Simulation summary

rVV10 run on Si2H2Cl4 (P21/c, #14) finished: lowest q = 0 optical phonon frequency ν_opt (minus sign if imaginary) = 36.00 cm⁻¹
PBEsol run on MgZr3As (Pm-3m, #221) finished: V/N = 24.9 A^3/atom